DFT results

crystal; space group; theory; remark; result
Na2CuAuBr6; P1; r2SCAN+rVV10; -; "largest atom-resolved magnetic moment 0.42 Bohr magnetons; μ_0M_s 0.00 T"
CsPdF3; P63/mmc; r²SCAN; the magnetic order is undecided; "largest atom-resolved magnetic moment 1.38 Bohr magnetons; μ_0M_s 0.00 T; ferromagnetic stabilization energy relative to the lowest competing magnetic order -0.3 meV per magnetic atom"